First-principles data

compound  symmetry  case  method  remark  result
amorphous TiO2 with 4.1 OH per nm²  -  reaction O-H* + MoCl5 → O-MoCl4* + HCl at a full inhibitor layer of acetylacetone (enol) (bound by Hacac + OH* → C5H7O2* + H2O; 2.0 per nm²), 1.46 nm² cell, gas at 10 Pa  transition-state theory on r2SCAN+rVV10  not checked against measurements; one patch of a glass that a learned potential made; with estimated vibrations  Arrhenius activation energy at 400 °C, relative to the adsorbed state 0.36 eV; log10 of the prefactor of the reaction from the adsorbed state in s⁻¹ at 400 °C 11.9; common logarithm of the forward reaction rate coefficient (per second, from the adsorbed state) at 400 °C 9.2; log10(k_rev/s⁻¹) at 400 °C 7.7; log10 of the reaction probability at 400 °C -1.8
wurtzite GaN  P63mc  Ge on Ga's site next to interstitial H, net spin 0 μB at charge +2 and 1 μB at charge +1, in a metastable form at charge +2  HISS  one charge is never the lowest (negative U); the pair isn't bound at some charges; from an extrapolated curve; such values missed their lab check  relaxation energy in charge state +1, from the equilibrium geometry of charge state +2 2.15 eV; Huang–Rhys S of the final charge state +1 after a vertical transition at the geometry of charge state +2 66
amorphous phase of In-Ga-Zn-O with 4:1:1 cation stoichiometry  -  O atom (bonded to 3 In; 2.58 Å from the defect) at interstitial H (charge -1; as H on metal; nearest metals In at 1.8 Å, In at 2.0 Å, In at 2.4 Å, In at 3.2 Å and In at 3.6 Å)  HSE06 on r2SCAN geometries  such values missed their lab check; a learned potential made the glass; the structure isn't a minimum in HSE06; usually not the lowest form at this charge; includes a lasting rearrangement of the glass; the sign means little, as η is near 1  nuclear quadrupole coupling constant C_Q of ¹⁷O 4.82 MHz
gas-phase ion-pair dissociation e⁻ + GeFI₃ → GeFI₂⁺ + I⁻ + e⁻  -  -  r2SCAN-D4//ωB97X-D3(BJ)  not checked against measurements  thermodynamic threshold (T = 0 K) 7.47 eV
bare (0001)-oriented ruthenium surface  -  F atom (bonded to C; F-C 1.35 Å; one of 2 alike) of intact adsorbed hexafluorobutadiene, adsorption density 0.99 nm⁻²  RPBE ΔSCF on r2SCAN+rVV10 geometries  not checked against measurements  F 1s binding energy shift relative to F bonded to C in gas-phase C₄F₆ (1.31 Å from its heavy neighbor), with the adsorbate-free surface's work function added -3.76 eV
amorphous Ta₂O₅ with 4.7 OH/nm²  -  reaction C4H9S* + H2 → BuSH + H* at a full inhibitor layer of butanethiol (bound by BuSH + OH* → C4H9S* + H2O; 3.1 per nm²), in-plane cell area 1.27 nm²  r2SCAN+rVV10  this method missed its lab check on layers' densities and losses; one patch of a glass that a learned potential made; the slab has a lower form  ETS − EIS, with the adsorbed state as initial state (IS) 1.19 eV; apparent barrier (transition state vs. separated reactants) 1.13 eV; reaction energy to the adsorbed products, relative to the separated reactants 0.73 eV; ΔE_rxn (separated reactants → separated products) 1.56 eV; desorption energy E_des of the gas-phase product 0.83 eV
O-covered Mo(110) (0.50 ML, threefold sites, 2×1)  -  O atom (in C5H7O2; bonded to C, and to 3 Mo of the surface; one of 2 alike) of reacted acetylacetone (enol) (split into C5H7O2 (on Mo) and H (on Mo)), adsorption density 0.89 nm⁻²  r2SCAN+rVV10  other products may be lower  bond length d(O-C) 1.31 Å; shortest O–Mo_surf bond distance 2.17 Å; distance from O to the farthest surface Mo atom bonded to it 2.57 Å; z coordinate relative to the highest non-hydrogen atom of the slab without adsorbate 0.5 Å
gaseous GeCl4(NHMe2)  -  name: tetrachloro(dimethylamine)germanium  binary-encounter-Bethe (BEB) theory on Hartree-Fock orbitals with an ωB97M-V threshold  not checked against measurements  electron-impact TICS at 12 eV 0.412 Å²; electron-impact TICS at 15 eV 2.54 Å²; electron-impact TICS at 20 eV 7.73 Å²; electron-impact TICS at 30 eV 15.2 Å²; electron-impact TICS at 50 eV 21.4 Å²; electron-impact TICS at 70 eV 22.7 Å²
surface reaction TiF₄* + AlH₃* → AlH₃F* + TiF₃* on the Al-terminated γ-TiAl(110) surface  -  -  RPBE//rev-vdW-DF2  -  energy barrier measured from the isolated adsorbed reactants 0.64 eV
reaction of NH₂OH, via its O atom, with the SiO₂ cluster model Si(OH)₂F-OSi(OH)₃ that breaks the Si–O bond in aqueous solution  -  associative pathway, 3 additional explicit waters, etchant concentration 1 mol/L  ωB97M-V/C-PCM//B3LYP-D4  this method missed its lab check; the change with temperature is unreliable  log10(k_Eyring/s⁻¹) per bond at 80 °C with 1 mol/L etchant -0.1
H-terminated 4H-SiC(0001) (one H per surface Si atom)  -  etch step (*C)3SiH + H(g) → (*C)2SiH2 + *C• (H• breaking the Si-C back bond, from the Si side), A_cell = 0.98 nm²  HSE06-D3(BJ)//r2SCAN+rVV10  on the hexagonally stacked one of this polytype's two terraces  calculated pre-reaction bandgap of the thin slab with surface states 3.44 eV; highest occupied orbital energy of the initial slab on the absolute vacuum scale -6.51 eV; slab LUMO energy vs. vacuum before the reaction step -3.07 eV; calculated gap between the highest occupied and lowest unoccupied levels of the thin slab at the TS, including surface states 1.57 eV; calculated Eg of the thin slab with adsorbed products, surface states included 2.01 eV
SrHfO₃ perovskite  -  epitaxial (110) film, in-plane biaxial strain of -2%, orthorhombic Pnma  DFT-PBEsol  not checked against measurements  calculated band gap Eg 4.2 eV